Calculated properties

amorphous In-Ga-O with In:Ga = 3:1, In atom (bonded to 5 O; to 6 O without the defect; 2.77 Å from the defect) at an O vacancy (charge +2; the missing O was bonded to 3 In and 1 Ga; nearest metals In at 2.2 Å, Ga at 2.3 Å, In at 2.3 Å, In at 2.8 Å and Ga at 3.1 Å) by HSE06 on r2SCAN geometries (remark: such values missed their lab check, which had only other elements; a learned potential made the glass) => ¹¹⁵In C_Q -223 MHz
dissociative ionization of gaseous SnCl(OH)2 to SnCl(OH)⁺ + OH + 2e⁻ by electron impact by CCSD(T)//ωB97X-D3(BJ) (remark: not checked against measurements) => 0 K thermochemical limit for the reaction 11.61 eV
amorphous In-Zn-O with In:Zn = 2:1, O atom (bonded to 2 In and 2 Zn; 3.92 Å from the defect) at an O vacancy (charge 0; the missing O was bonded to 2 In and 2 Zn; nearest metals In at 1.7 Å, Zn at 2.2 Å, In at 2.4 Å, Zn at 2.6 Å and Zn at 3.3 Å) by DFT (r2SCAN) (remark: such values missed their lab check; a learned potential made the glass) => ¹⁷O quadrupolar coupling constant C_Q 2.10 MHz, ηQ 0.75
a single Si adatom on Cu(100) by r2SCAN+rVV10 => energy change for site exchange with a surface atom 0.101 eV
amorphous form of Ga2O3, Ga atom (neighbours O at 1.85, 1.86 and 1.90 Å; nearest metal Ga at 2.87 Å; 1.68 Å from the defect) with the most spin in its sphere at an O vacancy (charge +1; the missing O was bonded to 3 Ga; nearest metals Ga at 1.7 Å, Ga at 2.0 Å, Ga at 2.3 Å, Ga at 3.1 Å and Ga at 3.6 Å) by LAK on r2SCAN geometries (remark: not checked against measurements; a learned potential made the glass; the isotropic part lacks core polarization; this form is never the stable one in HSE06) => A_iso(⁶⁹Ga) 1966 MHz, principal ⁶⁹Ga hyperfine coupling constant of smallest magnitude 1895 MHz, gallium-69 principal hyperfine parameter A of intermediate magnitude 1900 MHz, principal ⁶⁹Ga hyperfine coupling constant of largest magnitude 2104 MHz
gaseous Si(CH2SiMe3)Cl3⁺, doublet, cation of: trichloro(trimethylsilylmethyl)silane by ωB97X-D3(BJ) => lowest Hirshfeld spin population among the chlorine atoms 0.00, highest Cl Hirshfeld spin population 0.01
amorphous Ga-Zn-O with Ga:Zn = 1:2, Zn atom (bonded to 4 O; 3.86 Å from the defect) at an O vacancy (charge +2; the missing O was bonded to 1 Ga and 2 Zn; nearest metals Zn at 2.5 Å, Zn at 2.5 Å, Ga at 2.9 Å, Ga at 3.1 Å and Ga at 3.4 Å) by HSE06 on r2SCAN geometries (remark: such values missed their lab check; a learned potential made the glass; includes a lasting rearrangement of the glass) => C_Q(⁶⁷Zn) 28.9 MHz
amorphous SiO2 with 4.1 OH per nm², reaction O-H* + Ru(tmm)(CO)3 → O-Ru(CO)3(tmm·H)* (Ru(tmm)(CO)3 = tricarbonyl(trimethylenemethane)ruthenium) at a full inhibitor layer of tris(dimethylamino)(methyl)silane (bound by SiMe(NMe2)3 + H* → SiC5H15N2* + C2H7N; 1.4 per nm²), less one molecule per cell,, 1.45 nm² cell, gas at 10 Pa by transition-state theory on HSE06-D3(BJ)//r2SCAN+rVV10 (remark: not checked against measurements; one patch of a glass that a learned potential made; the product can fall back, so it assumes a further step that takes 1 s; the slab has a lower form; with estimated vibrations) => log10(net TOF / s⁻¹) at 150 °C, without competing reactions -4.8, log10(net TOF / s⁻¹) at 250 °C, without competing reactions -4.4, log10(net TOF / s⁻¹) at 350 °C, without competing reactions -5.6
tetragonal P42/nmc HfO2 with La substituting 6.25% of the cation sites and charge-compensating vacancies on 1.56% of the O sites, lattice-matched to the polar phase's (001) plane under -3% biaxial strain, own minimum-energy orientation, cation disorder from a single Hf30La2O63 SQS by r2SCAN+rVV10 (remark: this method missed its lab check; the tetragonal cell is distorted, and is tetragonal only on average) => tr(ε^S)/3 (static, relative) 29.9, clamped out-of-plane static dielectric constant with the c axis lying in the film plane 35.8, ε_min^S (static, smallest principal value) 23.8, intermediate principal low-frequency dielectric constant at constant strain, ionic plus electronic 28.1, greatest principal value of the static relative permittivity tensor at zero strain change 37.9
SiH3SiH(ads) → SiH3(ads) + SiH(ads) on Si-terminated t-WSi2(112) by harmonic transition-state theory on RPBE//rev-vdW-DF2 => log10 kf(200 °C) in s⁻¹ 6.0, log10 kf(300 °C) in s⁻¹ 7.2, log10 kf(400 °C) in s⁻¹ 8.0, log10 of the site-normalized backward rate constant in s⁻¹ at unit coverages, 300 °C 4.4
one Nb atom on suspended single-layer 1H-MoSe2 with two vertically aligned Se vacancies, one per face, at its adsorption site by r2SCAN+rVV10 => Bader effective charge of Nb, positive for electron loss 0.79 e, μ_Nb (Hirshfeld) 0.01 μ_B, total magnetic moment 1 μ_B, closest Nb–Mo distance 2.50 Å, closest Nb–Se distance 2.89 Å
electron-attachment-induced fragmentation of vapor-phase SbH2(NH2) into SbH(NH2)⁻ and neutral H by CCSD(T)//ωB97X-D3(BJ) (remark: not checked against measurements) => 0 K thermochemical limit for the reaction 1.62 eV